First-principles data

Sr23Hf4SnO32 (Cmmm); r²SCAN; high-frequency dielectric constant ε_∞ (r2SCAN): 3.51
Rb2AgVSe4 (Fddd); r²SCAN; high-frequency dielectric constant ε_∞ (r2SCAN): 4.99
Cd8Te7Se (F-43m); r²SCAN; high-frequency dielectric constant ε_∞ (r2SCAN): 7.42
AgInSnSe4 (I-4); r²SCAN; high-frequency dielectric constant ε_∞ (r2SCAN): 7.58
CaBiO2Cl (P21/m); r²SCAN; high-frequency dielectric constant ε_∞ (r2SCAN): 3.79
Zr2TiO6 (Pbcn); r²SCAN; high-frequency dielectric constant ε_∞ (r2SCAN): 5.42
AgCd2InS4 (I-42m); r²SCAN; high-frequency dielectric constant ε_∞ (r2SCAN): 5.97
Ba3AlAs3 (Cmce); r²SCAN; high-frequency dielectric constant ε_∞ (r2SCAN): 8.23
wurtzite-stannite copper zinc silicon selenide; r²SCAN; high-frequency dielectric constant ε_∞ (r2SCAN): 8.01
zircon scandium orthovanadate; r²SCAN; high-frequency dielectric constant ε_∞ (r2SCAN): 4.67
Cd4ZnS5 (R3m); r²SCAN; high-frequency dielectric constant ε_∞ (r2SCAN): 5.51
thallium bismuth disulfide (R-3m); r²SCAN; high-frequency dielectric constant ε_∞ (r2SCAN): 12.96
niobium dioxide fluoride (Cc); r²SCAN; high-frequency dielectric constant ε_∞ (r2SCAN): 4.26
CuSbS3 (P21/c); r²SCAN; high-frequency dielectric constant ε_∞ (r2SCAN): 10.04